Simulation summary

[r²SCAN with HSE06 band edges] rutile MgF2, Sb_Mg, under the most favourable growth conditions for the dopant, Δμ_Sb = 0 eV and Δμ_Mg = -4.9 eV relative to the elemental phases (remark: an unsure finite-size correction; not checked against measurements): defect formation energy at the valence band maximum (q = +3) = -7.05 eV, defect formation energy at the valence band maximum (q = +2) = -5.22 eV, defect formation energy at the valence band maximum (q = -3) = 29.05 eV, defect formation energy at the valence band maximum (q = -4) = 38.76 eV, defect formation energy at the valence band maximum (q = -5) = 48.85 eV
[r²SCAN with HSE06 band edges] 4H-SiC, Ni_C, site 2a, first shell 4 × Si at 1.89 Å on average, in the dopant's best-case growth limit, with Ni at -0.63 eV and C at -0.28 eV versus their elemental reference phases (remark: not checked against measurements): defect formation energy at the valence band maximum (q = +2) = 2.00 eV, defect formation energy at the valence band maximum (q = +1) = 3.52 eV, defect formation energy at the valence band maximum (q = 0) = 5.56 eV, defect formation energy at the valence band maximum (q = -1) = 8.36 eV, defect formation energy at the valence band maximum (q = -2) = 11.59 eV, defect formation enthalpy with the Fermi energy at midgap = 5.09 eV